DFT results

At the r²SCAN+rVV10 shifted to the HSE06 gap level, C6H2Cl3OTl [C2/c, monoclinic] shows a long-wavelength limit of the optical refractive index n∞ of 1.98, a clamped-ion dielectric permittivity ε(∞) of 3.91, an optical constant n at 589 nm of 2.06, an optical anisotropy Δn in the long-wavelength limit of 0.334, an optical anisotropy Δn (589 nm) of 0.374 and an Abbe number (νd) of 16.

At the r²SCAN+U shifted to the HSE06 gap level, CuV6O15 [P1] shows a long-wavelength limit of the optical refractive index n∞ of 2.73, a clamped-ion dielectric permittivity ε(∞) of 7.44, an optical constant n at 589 nm of 2.73, an optical anisotropy Δn in the long-wavelength limit of 0.311, an optical anisotropy Δn (589 nm) of 1.048 and a photon energy at which the direct absorption coefficient reaches 1 μm⁻¹ of 0.88 eV.

According to r²SCAN+rVV10 shifted to the HSE06 gap, K2CaCdSb2 [P-4m2, tetragonal] has a long-wavelength limit of the optical refractive index n∞ of 2.81, a clamped-ion dielectric permittivity ε(∞) of 7.87, an optical constant n at 589 nm of 3.50, an optical anisotropy Δn in the long-wavelength limit of 0.080, an optical anisotropy Δn (589 nm) of 0.163 and a photon energy at which the direct absorption coefficient reaches 1 μm⁻¹ of 1.44 eV.

At the r²SCAN shifted to the HSE06 gap level, InAsF6 [R-3, rhombohedral] shows a long-wavelength limit of the optical refractive index n∞ of 1.62, a clamped-ion dielectric permittivity ε(∞) of 2.63, an optical constant n at 589 nm of 1.65, an optical anisotropy Δn in the long-wavelength limit of 0.005, an optical anisotropy Δn (589 nm) of 0.004 and an Abbe number (νd) of 28.

At the r²SCAN shifted to the HSE06 gap level, Bi4NbO8Br [Pbcn] shows a long-wavelength limit of the optical refractive index n∞ of 2.35, a clamped-ion dielectric permittivity ε(∞) of 5.52, an optical constant n at 589 nm of 2.44, an optical anisotropy Δn in the long-wavelength limit of 0.095, an optical anisotropy Δn (589 nm) of 0.104 and an Abbe number (νd) of 19.

At the r²SCAN+rVV10 shifted to the HSE06 gap level, LiSO3Cl [C2/m, monoclinic] shows a long-wavelength limit of the optical refractive index n∞ of 1.58, a clamped-ion dielectric permittivity ε(∞) of 2.51, an optical constant n at 589 nm of 1.60, an optical anisotropy Δn in the long-wavelength limit of 0.126, an optical anisotropy Δn (589 nm) of 0.137 and an Abbe number (νd) of 59.

At the r²SCAN+rVV10 shifted to the HSE06 gap level, C11H11ClN2O6S [P-1, triclinic] shows a long-wavelength limit of the optical refractive index n∞ of 1.77, a clamped-ion dielectric permittivity ε(∞) of 3.14, an optical constant n at 589 nm of 1.82, an optical anisotropy Δn in the long-wavelength limit of 0.209, an optical anisotropy Δn (589 nm) of 0.240 and an Abbe number (νd) of 24.

At the r²SCAN shifted to the HSE06 gap level, CaZnSnAs2 [Cmc2_1, orthorhombic] shows a long-wavelength limit of the optical refractive index n∞ of 3.53, a clamped-ion dielectric permittivity ε(∞) of 12.5, an optical constant n at 589 nm of 4.68, an optical anisotropy Δn in the long-wavelength limit of 0.106, an optical anisotropy Δn (589 nm) of 0.815 and a photon energy at which the direct absorption coefficient reaches 1 μm⁻¹ of 1.50 eV.

According to r²SCAN+rVV10 shifted to the HSE06 gap, Cs2SnOS2 [C2/m, monoclinic] has a long-wavelength limit of the optical refractive index n∞ of 1.88, a clamped-ion dielectric permittivity ε(∞) of 3.52, an optical constant n at 589 nm of 1.94, an optical anisotropy Δn in the long-wavelength limit of 0.214, an optical anisotropy Δn (589 nm) of 0.252 and an Abbe number (νd) of 20.

According to r²SCAN shifted to the HSE06 gap, Na2CdZn2O4 [C2/m, monoclinic] has a long-wavelength limit of the optical refractive index n∞ of 1.87, a clamped-ion dielectric permittivity ε(∞) of 3.51, an optical constant n at 589 nm of 1.95, an optical anisotropy Δn in the long-wavelength limit of 0.135, an optical anisotropy Δn (589 nm) of 0.137 and a photon energy at which the direct absorption coefficient reaches 1 μm⁻¹ of 2.87 eV.

At the r²SCAN shifted to the HSE06 gap level, Zn3O(SO4)2 [P2_1/m, monoclinic] shows a long-wavelength limit of the optical refractive index n∞ of 1.65, a clamped-ion dielectric permittivity ε(∞) of 2.72, an optical constant n at 589 nm of 1.66, an optical anisotropy Δn in the long-wavelength limit of 0.001, an optical anisotropy Δn (589 nm) of 0.001 and an Abbe number (νd) of 70.

According to r²SCAN+U shifted to the HSE06 gap, Mg2CrV3O11 [P-1] has a long-wavelength limit of the optical refractive index n∞ of 2.07, a clamped-ion dielectric permittivity ε(∞) of 4.27, an optical constant n at 589 nm of 2.13, an optical anisotropy Δn in the long-wavelength limit of 0.093, an optical anisotropy Δn (589 nm) of 0.104 and an Abbe number (νd) of 21.